DFT results

When orthorhombic intermetallic Sc<sub>3</sub>Cu<sub>3</sub>Zn<sub>8</sub> (No. 71) is calculated with r²SCAN, the energy width ΔE of the hyperbolic window is 0.00 eV and the average interband ε₂ between 800 and 2500 nm is 48.
When rhombohedral intermetallic Mg<sub>4</sub>Ni<sub>5</sub>Sn<sub>6</sub> (No. 160) is calculated with r²SCAN, the energy width ΔE of the hyperbolic window is 0.00 eV and the average interband ε₂ between 800 and 2500 nm is 18.
When rhombohedral intermetallic CaNiPd<sub>2</sub>Ga<sub>4</sub> (No. 166) is calculated with r²SCAN, the energy width ΔE of the hyperbolic window is 0.00 eV and the average interband ε₂ between 800 and 2500 nm is 30.
When SrPdZnSn2 (P4/nmm) is calculated with r²SCAN, the energy width ΔE of the hyperbolic window is 0.00 eV and the average interband ε₂ between 800 and 2500 nm is 30.
We ran r²SCAN on monoclinic magnesium rhodium boride Mg<sub>3</sub>Rh<sub>4</sub>B<sub>2</sub> (No. 10) and found that its energy width ΔE of the hyperbolic window is 0.00 eV and its average interband ε₂ between 800 and 2500 nm is 31.
When tetragonal intermetallic Nb<sub>3</sub>Mo<sub>4</sub> (No. 139) is calculated with r²SCAN, the energy width ΔE of the hyperbolic window is 0.00 eV and the average interband ε₂ between 800 and 2500 nm is 36.
We ran r²SCAN on orthorhombic intermetallic La<sub>5</sub>YIn<sub>6</sub> (No. 71) and found that its energy width ΔE of the hyperbolic window is 0.00 eV and its average interband ε₂ between 800 and 2500 nm is 39.
We ran r²SCAN on orthorhombic intermetallic ScNiZn<sub>2</sub> (No. 63) and found that its energy width ΔE of the hyperbolic window is 0.00 eV and its average interband ε₂ between 800 and 2500 nm is 36.
We ran r²SCAN on orthorhombic yttrium silver oxide YAgO (No. 64) and found that its energy width ΔE of the hyperbolic window is 1.37 eV and its average interband ε₂ between 800 and 2500 nm is 3.0.
We ran r²SCAN on tetragonal rubidium cobalt arsenide RbCo<sub>2</sub>As<sub>2</sub> (No. 139) and found that its energy width ΔE of the hyperbolic window is 0.05 eV and its average interband ε₂ between 800 and 2500 nm is 10.
We ran r²SCAN on orthorhombic intermetallic Pt<sub>3</sub>In<sub>2</sub>Bi (No. 63) and found that its energy width ΔE of the hyperbolic window is 0.00 eV and its average interband ε₂ between 800 and 2500 nm is 49.
When rhombohedral intermetallic Ba<sub>2</sub>Ag<sub>6</sub>ZnGa (No. 166) is calculated with r²SCAN, the energy width ΔE of the hyperbolic window is 0.00 eV and the average interband ε₂ between 800 and 2500 nm is 35.
When tetragonal intermetallic La<sub>2</sub>AgSn<sub>8</sub> (No. 123) is calculated with r²SCAN, the energy width ΔE of the hyperbolic window is 0.00 eV and the average interband ε₂ between 800 and 2500 nm is 70.
When La2PdIn2 (C2/m) is calculated with r²SCAN, the energy width ΔE of the hyperbolic window is 0.00 eV and the average interband ε₂ between 800 and 2500 nm is 32.
We ran r²SCAN on orthorhombic intermetallic Sr<sub>6</sub>AgZn<sub>5</sub> (No. 65) and found that its energy width ΔE of the hyperbolic window is 0.00 eV and its average interband ε₂ between 800 and 2500 nm is 24.
We ran r²SCAN on rhombohedral magnesium copper germanide MgCu<sub>4</sub>Ge<sub>2</sub> (No. 166) and found that its energy width ΔE of the hyperbolic window is 0.00 eV and its average interband ε₂ between 800 and 2500 nm is 33.